- V5Ru4Rh in P4/mmm, 99Ru Mössbauer spectrum: r2SCAN meta-GGA mean isomer shift δ with respect to metallic ruthenium 0.07 mm/s
- CaLaMnTiO6 in Pc, monoclinic: r2SCAN+U E_hull 26 meV/atom, D_calc 5.35 g/cm^3
- LiCrGeTe3 in P2_1/m, monoclinic: HSE06 hybrid DFT calculated bandgap 0.8 eV
- BaCu2SnGe in P4/nmm, tetragonal: r2SCAN meta-GGA Ba 5d partial density of states at the Fermi level per eV per Ba atom 0.51, Cu 3d partial density of states at the Fermi level per eV per Cu atom 0.17, Sn 5s partial density of states at the Fermi level per eV per Sn atom 0.089, Sn 5p partial density of states at the Fermi level per eV per Sn atom 0.44, Ge 4s partial density of states at the Fermi level per eV per Ge atom 0.040, Ge 4p partial density of states at the Fermi level per eV per Ge atom 0.78
- Ca2Pd(PO4)2 in C2/m, monoclinic: r2SCAN shifted to the HSE06 gap refractive index at 589 nm at 9° to the c axis 1.68, n_b(589 nm) 1.77, n(589 nm) nearly ⊥ bc 1.81
- VMo5B4 in P4/m, tetragonal: r2SCAN meta-GGA L* value 79, CIE a* 2, b* 3, CIE 1976 a,b chroma 3
- Na3Bi2SbTe6 in C2/m, monoclinic: r2SCAN+rVV10 formation energy from the elements -0.6 eV per atom
- TiMn3Co4 in Im-3m: r2SCAN meta-GGA average QTAIM charge of Ti 1.37 e, average QTAIM charge of Mn 0.41 e, average QTAIM charge of Co -0.65 e
- Na2PuCl5 in Cmcm, orthorhombic: r2SCAN+U calculated minimum direct band gap 1.85 eV, calculated SOC-corrected band gap 1.79 eV
- BiTiNbO6 in P-31c, trigonal: r2SCAN shifted to the HSE06 gap with spin–orbit coupling ordinary refractive index at 589 nm 2.57, index of refraction for c-polarized light (589 nm) 2.54
- Mg2IrAg2 in I4/mmm: r2SCAN meta-GGA unscreened Drude plasma frequency ħω_p 6.19 eV, minimum unscreened plasma energy over polarizations 6.01 eV, plasmonic figure of merit −ε′/ε″ at 633 nm 1.0, solar absorptance of an opaque sample 31 %, light transmittance τ_v of a 10 nm layer 35 %, hyperbolic window width 0.00 eV
- LiLa4AuO8 in Cmmm, orthorhombic: r2SCAN with spin–orbit coupling valence-band spin splitting 0.00 meV, k-linear spin-splitting coefficient of the valence band 0.00 eV Å, conduction band spin-splitting energy 0.00 meV, spin-splitting coefficient α for conduction electrons 0.00 eV Å